First-principles data

Compound & Symmetry & Case & Functional & Theoretical direct band gap [eV] \\
\hline
In3ScO6 & R3 & -3% biaxial strain parallel to (0001) & PBE & 2.234 \\